Computed values

1. polar orthorhombic HfO2 (space group Pca2₁), clamped to the polar phase's (001) plane at +1% biaxial strain, in its own lowest orientation: LDA (remark: not checked against measurements) energy above the polar Pca2_1 film -4.2 meV per formula unit